Compound & Space group & Theory & Remark & Energy relative to the composition-weighted average of LiNbO3 and NaNbO3 in their R3c forms [meV atom⁻¹] \\
\hline
NaLiNb2O6 & R3 & PBE0 & doubtful: it includes the strain energy of another functional's geometry & 16.85 \\